Computed values

| formula | symmetry | system | method | remark | result |
|---|---|---|---|---|---|
| In<sub>5</sub>Al<sub>3</sub>Pd<sub>2</sub>Ce | Cm | - | HSE06 hybrid DFT | - | density of states N(E) averaged over approximately E<sub>F</sub> ± 0.4 eV 0.213 states/eV per atom; spin polarization ratio near the Fermi energy 0.00 %; maximum atom-resolved spin moment 1.008 μ_B |
| MoSi2-type AlAu<sub>2</sub> | I4/mmm | Cr substituting for Al (Cr<sub>Al</sub>), 1 of 9 replaced | MGGAC | - | density of states N(E) averaged over approximately E<sub>F</sub> ± 0.4 eV 0.267 states/eV per atom; spin polarization ratio near the Fermi energy 11.03 %; total spin moment per cell 3.577 μ_B; maximum atom-resolved spin moment 3.726 μ_B |
| strontium disulfide | C2/c | N substituting for S (N<sub>S</sub>), 1 of 16 replaced | GGA-PBEsol | - | total spin moment per cell 1 μ_B; maximum atom-resolved spin moment 0.401 μ_B |
| SnTiBa<sub>2</sub>O<sub>6</sub> | Amm2 | - | r2SCAN meta-GGA | - | unit cell dimension a 8.070 Å; cell parameter along the b axis 5.795 Å; unit-cell parameter c 5.821 Å |
| potassium iododichloride (11-20) | P6<sub>3</sub>/mmc | slab thickness = 12.5 Å | DFT-LDA | - | computed E<sub>gap</sub> 1.74 eV |
| Nb6Mo5Pt | Immm | (001) surface, 20.3 Å film | PET-OMat-S (machine-learned potential) | - | surface energy σ 2.74 J m⁻² |
| calcium indium oxide | Cmcm | - | HSE06 hybrid DFT | - | volumetric mass density 6.276 g/cm^3; average nearest-neighbor distance 2.164 Å; unit cell dimension a 3.199 Å; cell parameter along the b axis 10.56 Å; unit-cell parameter c 10.46 Å; mean bond length at the In site for 6-fold coordination 2.199 Å |
| Sn<sub>2</sub>Co<sub>3</sub>S<sub>2</sub> | R-3m | neutral vacancy on the S sublattice (V<sub>S</sub>), 28 atoms/cell | GGA-PBEsol | - | mean outward displacement of first-shell atoms from the defect site -0.030 Å; maximum change in position of a host atom 0.130 Å |
| Ga<sub>7</sub>P<sub>6</sub>Sb | R3m | neutral vacancy on the Ga sublattice (V<sub>Ga</sub>) (site 6 of 7), pure-element reservoirs, 42-atom supercell | PBEsol+D3(BJ) | doubtful: it includes the strain energy of another functional's geometry | defect formation energy 3.98 eV |
| CrW<sub>5</sub> (110) | C2/m | slab thickness = 8.9 Å | r2SCAN meta-GGA | - | surface energy σ 3.99 J m⁻² |
| GaPd<sub>2</sub>Sr<sub>2</sub> | Fdd2 | - | PET-OMAD-S (machine-learned potential) | - | compression modulus 52 GPa |
| PbYb (101) | P4/mmm | slab thickness = 11.0 Å | r2SCAN+D3(BJ) | - | density of states N(E) averaged over approximately E<sub>F</sub> ± 0.2 eV 0.472 states/eV per atom |
| ordered In<sub>0.4</sub>Al<sub>0.6</sub>Sb | I-4m2 | neutral Al-on-Sb antisite defect (Al<sub>Sb</sub>) (site 1 of 3), pure-element reservoirs, 30-atom supercell | GGA-PBEsol | - | defect formation energy 2.46 eV |
| Ga<sub>3</sub>InSe<sub>3</sub>S | Pm | sheet, number of layers: 2 | r2SCAN+D4+SOC | - | electron effective mass m* 0.18 m0 |
| IrMgRbCl<sub>6</sub> (11-20) | P312 | slab thickness = 9.4 Å | DFT-LDA | doubtful: it includes the strain energy of another functional's geometry | surface energy σ 0.54 J m⁻² |
| Ni2Cu3In5 | Cm | - | MACE-MPA-0 (machine-learned potential) | - | G<sub>H</sub> 32.64 GPa; Hill Young's modulus E<sub>H</sub> 87.07 GPa; maximum phonon frequency at Γ (simulation cell) 194.0 cm⁻¹; polycrystalline Poisson's ratio ν (Hill average) 0.334; longitudinal sound velocity v<sub>l</sub> (polycrystalline) 3.926 km s⁻¹; transverse acoustic velocity v<sub>T</sub> in polycrystalline form 1.961 km s⁻¹ |
| MoNbTaS<sub>5</sub>Se | P1 | - | r2SCAN+D3(BJ)-ATM | - | density of states N(E) averaged over approximately E<sub>F</sub> ± 0.4 eV 0.580 states/eV per atom; energy relative to the composition-weighted average of Ta<sub>2</sub>MoS<sub>5</sub>Se and Nb<sub>2</sub>MoS<sub>5</sub>Se in their Cm forms -0.332 meV/atom |
| CuHf<sub>3</sub>C (110) | Cmcm | slab thickness = 12.6 Å | r2SCAN meta-GGA | - | density of states N(E) averaged over approximately E<sub>F</sub> ± 0.2 eV 0.572 states/eV per atom |
| MnTiSb | Pnma | - | r2SCAN meta-GGA | doubtful | cell volume per atom 18.3 Å³ per atom |
| anhydrous calcium sulfate | I4<sub>1</sub>/a | Ag substituting for Ca (Ag<sub>Ca</sub>), 1 of 8 replaced | r2SCAN+D3(BJ) | - | substitutional energy 8.80 eV |
| K<sub>2</sub>S<sub>2</sub>O<sub>5</sub> (010) | P2<sub>1</sub>/m | slab thickness = 6.1 Å | GGA-PBEsol | - | computed E<sub>gap</sub> 3.35 eV |
| ZnBa<sub>2</sub>O<sub>3</sub> | C2/c | - | r2SCAN+rVV10 | - | ΔE<sub>f</sub> -2.52 eV atom⁻¹ |
| RhTe6Cl3 | R-3c | neutral Cl interstitial, 40-atom cell, from the pure elements | r2SCAN+D3(BJ) | - | defect formation energy 0.09 eV |
| Rh5Zn4Si | P4/mmm | (101) surface, 8.7 Å film | N12 | - | density of states N(E) averaged over approximately E<sub>F</sub> ± 0.2 eV 0.644 states/eV per atom |
| Al<sub>2</sub>ZrSi (100) | I4/mmm | slab thickness = 7.7 Å | r2SCAN meta-GGA | - | density of states N(E) averaged over approximately E<sub>F</sub> ± 0.2 eV 0.379 states/eV per atom |
| Al<sub>4</sub>InP<sub>3</sub>Sb<sub>2</sub> | R3m | Sn substituting for In (Sn<sub>In</sub>), 1 of 4 replaced | r2SCAN meta-GGA | - | substitutional energy 1.50 eV |
| Sr<sub>5</sub>Ge<sub>2</sub>Sb | Fmmm | neutral Sb-on-Ge antisite defect (Sb<sub>Ge</sub>), pure-element reservoirs, 32-atom supercell | GGA-PBEsol | - | defect formation energy -0.60 eV |
| monoclinic Y<sub>4</sub>Al<sub>2</sub>O<sub>9</sub> | - | neutral vacancy on the Y sublattice (V<sub>Y</sub>) (site 4 of 4), 60 atoms/cell | HSE06 hybrid DFT | - | mean outward displacement of first-shell atoms from the defect site 0.213 Å; maximum change in position of a host atom 0.474 Å |
| Y3PTe2 | P-3m1 | - | r2SCAN+SOC | - | ΔE<sub>f</sub> -1.71 eV atom⁻¹ |
| L12 Pd<sub>3</sub>V | - | - | optB86b-vdW | doubtful: it includes the strain energy of another functional's geometry | ΔE<sub>f</sub> -0.23 eV atom⁻¹ |
| Cd<sub>4</sub>MgSe<sub>2</sub>Te<sub>3</sub> | Cm | - | GGA-PBEsol | - | electron effective mass m* 0.08 m0 |
| Zr2TaTe6 | C2/m | - | r2SCAN+D3(BJ) | - | mean bond length at the Zr site for 6-fold coordination 2.889 Å |